tetragonal CsTiF₄ in #123 / HSE06 / net magnetic moment μ 0.00 μB/atom
triclinic Pd₃Se₂S₄ in #2 / r2SCAN / net magnetic moment μ 0.00 μB/atom